DFT results

SOGGA gives monoclinic ZrSeTe (space group C2/m) (+1.6% uniaxial strain along [010], other dimensions held) a density of states within about 0.2 eV of the Fermi level of 0.139 states/eV per atom.
DFT-r2SCAN gives AlGa (space group R-3m) (-1% biaxial strain in the (0001) plane) a density of states within about 0.2 eV of the Fermi level of 0.369 states/eV per atom and a mean Fermi velocity of 14.96 10⁵ m/s.
DFT-PBEsol gives Nb4W2CoNi (space group R-3m) (+1% biaxial strain in the (0001) plane) a density of states within about 0.2 eV of the Fermi level of 0.884 states/eV per atom, a spin polarisation near the Fermi level of 17.42 %, a largest spin moment on one atom of 1.040 μB, an energy relative to the unstrained cell of 2.988 meV/atom and a mean in-plane stress, positive in tension of 3.482 GPa.
GAM predicts that monoclinic PtCo$_2$Ti$_3$Si$_3$ (space group Cm) has a density of states within about 0.2 eV of the Fermi level of 0.721 states/eV per atom.